Task: estimate the r2SCAN ΔSCF result for an O atom (neighbours Ga at 1.84 Å (which has 4 O), Ga at 1.91 Å (5 O), In at 2.22 Å (5 O); 2.49 Å from the defect) at an O vacancy (charge 0; the missing O was bonded to 1 In and 2 Ga; nearest metals Ga at 1.5 Å, In at 1.9 Å, Ga at 2.4 Å, Ga at 3.3 Å and Ga at 3.7 Å) in amorphous mixed oxide of indium, gallium and zinc in the atomic proportions 2:3:1 (remark: not checked against measurements; a learned potential made the glass).
Answer: core-level O 1s binding-energy shift (relative to its element's mean in the defect-free film) -0.23 eV